Calculated properties

[r2SCAN+rVV10] Pca2₁ Hf0.25Zr0.75O2 with 3.12% Si on the cation sites, zero pressure, single Zr24Hf7SiO64 SQS realization, uniform (no nucleation or domain walls) switching via Pbcm with through-plane O displacement past the cations (remark: not checked against measurements): energy barrier for polarization reversal = 150.2 meV per formula unit, total energy change on polarization reversal with the dopant configuration frozen = -0.4 meV per formula unit, half of the polarisation reversal 2P_s along the c-axis = 72.8 μC cm⁻²
[r2SCAN ΔSCF on r2SCAN+rVV10 geometries] Ir(111)-(2×2)-O (θ = 1/4, fcc sites), C atom (bonded to 2 H, N and C; C-N 1.47 Å, C-C 1.52 Å) of intact adsorbed SiH3(NEt2), surface coverage 0.98 nm⁻² (remark: not checked against measurements; at best metastable, as a reacted form is lower): core-level C 1s binding-energy shift (relative to C bonded to 2 H, N and C in gaseous SiH3(NEt2), after adding the adsorbate-free surface's work function) = -0.03 eV, initial-state part of the C 1s shift (relative to C bonded to 2 H, N and C in gaseous SiH3(NEt2), after adding the adsorbate-free surface's work function) = 1.62 eV, final-state (screening) part of the C 1s shift (relative to C bonded to 2 H, N and C in gaseous SiH3(NEt2), after adding the adsorbate-free surface's work function) = -1.65 eV